Calculated properties

The reaction HfCl4 → HfCl3* + Cl* at a full inhibitor layer of aniline (bound by aniline → C6H6N* + ½ H2; 3.3 per nm²), less one molecule per cell, on bare (10-10) face of ruthenium (0.92 nm² cell) was studied in r2SCAN+rVV10 (remark: r2SCAN+rVV10's magnetism here may be an artefact), where its reacting Hf–Cl bond distance at the saddle point equals 3.55 Å, its reacting Hf–Ru bond distance at the saddle point equals 4.28 Å and its reacting Cl–Ru bond distance at the saddle point equals 2.60 Å. The reaction HfCl4 → HfCl3* + Cl* at a full inhibitor layer of phenol (bound by phenol → C6H5O* + ½ H2; 2.7 per nm²), less one molecule per cell, on bare (110) face of tungsten (1.48 nm² cell) was studied in r2SCAN+rVV10, where its reacting Hf–Cl bond distance at the saddle point equals 3.48 Å, its reacting Hf–W bond distance at the saddle point equals 2.83 Å and its reacting Cl–W bond distance at the saddle point equals 2.50 Å. The reaction HfCl4 → HfCl3* + Cl* at a full inhibitor layer of aniline (bound by aniline → C6H6N* + H*; 3.6 per nm²), less one molecule per cell, on clean CoSi2(111) surface with Si-Co-Si trilayer termination (1.10 nm² cell) was studied in r2SCAN+rVV10 (remark: an unconfirmed saddle), where its reacting Hf–Cl bond distance at the saddle point equals 2.69 Å, its reacting Hf–Si bond distance at the saddle point equals 3.12 Å and its reacting Cl–Si bond distance at the saddle point equals 2.63 Å. Within r2SCAN+rVV10, the reaction HfCl4 → HfCl3* + Cl* at a full inhibitor layer of aniline (bound by aniline → C6H6N* + H*; 2.7 per nm²) on clean amorphous Al2O3 (1.11 nm² cell) (remark: one patch of a glass that a learned potential made) is found to have a reacting Hf–Cl bond distance at the saddle point of 3.18 Å, a reacting Hf–O bond distance at the saddle point of 2.62 Å and a reacting Cl–Al bond distance at the saddle point of 2.72 Å. The reaction HfCl4 → HfCl3* + Cl* at a full inhibitor layer of p-toluidine (bound by toluidine → C7H8N* + ½ H2; 4.0 per nm²) on bare (111) face of copper (1.48 nm² cell) was studied in r2SCAN+rVV10 (remark: the inhibitors move aside, over an unknown barrier), where its reacting Hf–Cl bond distance at the saddle point equals 3.39 Å and its reacting Cl–Cu bond distance at the saddle point equals 2.38 Å.